Simulation summary

With PBEsol (partly with r2SCAN force constants) + T-matrix and Boltzmann transport, we obtain for vanadium replacing Si in 4H-SiC (No. 186) (1×10²⁰ cm⁻³ defects of charge +1 on quasi-cubic Si sites of the 4H lattice, mean over crystal directions, ignoring scattering by free carriers) (remark: the same calculation in r2SCAN missed its lab check on dopants that give free carriers; the defect's scattering is probably a little low; from a small supercell, whose images affect the defect strongly) a lattice thermal conductivity κL at 300 K including only the force-constant perturbation of the defect of 298 W m-1 K-1.